Calculated properties

With PBEsol + Boltzmann transport with a constant relaxation time, we obtain for IrGe in Pnma (at the r2SCAN equilibrium geometry, lattice constants ordered b < a < c) (remark: the same calculation in r2SCAN missed its lab check on Hall coefficients for a constant mean free path; so anisotropic that a polycrystal's value can lie far from the mean) an ordinary weak-field Hall coefficient at 295 K (negative if electron-like) (field along a) of 1.06 ×10⁻¹⁰ m³/C, an ordinary weak-field Hall coefficient at 295 K (negative if electron-like) (field along b) of -0.149 ×10⁻¹⁰ m³/C, an ordinary weak-field Hall coefficient at 295 K (negative if electron-like) (field along c) of 1.46 ×10⁻¹⁰ m³/C and an ordinary weak-field Hall coefficient at 295 K (negative if electron-like) (averaged over directions) of 0.790 ×10⁻¹⁰ m³/C.
With PBEsol + Boltzmann transport with a constant mean free path, we obtain for Pt5GaP in P4/mmm (cell and coordinates from the r²SCAN meta-GGA) (remark: the same calculation in r2SCAN missed its lab check; the lattice has imaginary phonons at 295 K in one or more functionals; a component's sign depends on the scattering that is assumed) an ordinary weak-field Hall coefficient at 295 K (negative if electron-like) (field along a) of -3.99 ×10⁻¹⁰ m³/C, an ordinary weak-field Hall coefficient at 295 K (negative if electron-like) (field along c) of 20.7 ×10⁻¹⁰ m³/C and an ordinary weak-field Hall coefficient at 295 K (negative if electron-like) (averaged over directions) of 4.24 ×10⁻¹⁰ m³/C.